Q: What does DFT-PBE give for Li4AgBr5 (I4/mmm)?
A: The formation energy from the elements is -1.4 eV/atom.

Task: estimate the r²SCAN+rVV10 result for PbSiCSn (R3m) (remark: doubtful: it includes the strain energy of another functional's geometry).
Answer: formation energy from the elements 0.4 eV/atom

Q: What does DFT-PBEsol give for CsNaH2O2 (Pm)?
A: The formation energy from the elements is -1.3 eV/atom.

Q: What does DFT-PBEsol give for IrCu (P-6m2)?
A: The formation energy from the elements is 0.1 eV/atom.

Task: estimate the MACE-MPA-0 (machine-learned potential) result for MgGeN2 (R3m).
Answer: formation energy from the elements -0.4 eV/atom

Task: estimate the PET-MAD-S 1.6 (machine-learned potential) result for MoP (Pnma).
Answer: formation energy from the elements -0.6 eV/atom

Q: What does LAK give for FeTaO4 (Cmm2) (remark: not the ground state; doubtful: it includes the strain energy of another functional's geometry)?
A: The formation energy from the elements is -2.6 eV/atom.

Task: estimate the TPSS result for Ta3NbO10 (Pm) (remark: doubtful: it includes the strain energy of another functional's geometry).
Answer: formation energy from the elements -2.7 eV/atom